## Ca2CdWO6 (P21/c)
r2SCAN+U results
magnetic moment per atom: 0.00 μ_B/atom

## MnBa4O5 (Immm)
r2SCAN+U results
ΔHf: -2.66 eV atom⁻¹

## SrBaSbF (P21/c), no spin
r2SCAN+rVV10 results
volume per atom: 32.2 Å³/atom

## MoSrN2 (P63/mmc)
r²SCAN results
density: 7.13 g/cm^3
energy of cohesion: 5.03 eV atom⁻¹
electronic DOS g(EF): 0.02 per eV per atom